{"formula": "ScZr3Hg4", "sg": "R-3m", "xc": "r²SCAN", "calculated band gap [eV]": 0.0}